| Compound | Space group | Method | Bulk modulus [GPa] |
|---|---|---|---|
| PtPd2Cu | Cmcm | EAM (force field) | 211 |
| Sr3Pd2Sn3 | C2/m | PET-MAD-S 1.6 (machine-learned potential) | 41 |
| Y4Zr4Bi3Sb | Amm2 | PET-OMat-S (machine-learned potential) | 75 |
| Ta2VCr | P4/mmm | MACE-MPA-0 (machine-learned potential) | 209 |